Calculated properties

Sr7ClF13 (P3); hybrid DFT (HSE06); calculated direct gap E_g^dir: 7.75 eV
PtBeSi (Pnma); DFT (r2SCAN); average volume per atom: 13 A^3/atom